First-principles data

DFT (r2SCAN) gives an In atom (with a share of the trapped electrons; neighbours O at 2.10, 2.19, 2.22 and 2.27 Å; nearest metal Ga at 2.71 Å; 1.64 Å from the defect) at an O vacancy holding one H (charge -1; as H on metal; the missing O was bonded to 1 In and 2 Ga; nearest metals Ga at 1.6 Å, In at 1.6 Å, Ga at 2.2 Å, In at 3.1 Å and Ga at 3.6 Å) in amorphous InGaZnO4 (cooled at 3 K/ps) (remark: such values missed their lab check, which had only other elements; a learned potential made the glass; metals trap two of the electrons, and in HSE06 such forms are almost never as stable as charge +1) a ¹¹⁵In quadrupolar coupling constant C_Q of -138 MHz and an EFG asymmetry parameter η of 0.77.
r2SCAN ΔSCF gives an O atom (of a hydroxyl; neighbours In at 2.24 Å (which has 5 O), In at 2.25 Å (6 O), In at 2.37 Å (6 O); H at 0.993 Å; 0.99 Å from the defect) at interstitial H (charge -1; as a hydroxyl; nearest metals In at 2.6 Å, In at 2.8 Å, In at 2.9 Å, Ga at 3.0 Å and In at 3.1 Å) in amorphous oxide with a metal composition of In:Ga:Zn = 2:2:1 (remark: a learned potential made the glass; the structure isn't a minimum in HSE06; metals trap two of the electrons, and in HSE06 such forms are almost never as stable as charge +1; includes a lasting rearrangement of the glass; without the cell's charged background, about 0.2 eV higher per unit of positive charge) an O 1s core-level binding energy shift relative to the O average in the defect-free film of 1.09 eV.